DFT results

a-InGaZnO₄ obtained at a quenching rate of 270 K ps⁻¹, Zn atom (bonded to 4 O at 1.94 to 2.08 Å), defect-free, melt-quenched sample 2 | LAK on r2SCAN geometries (remark: such values missed their lab check; a learned potential made the glass) | quadrupole coupling C_Q of ⁶⁷Zn: -17.9 MHz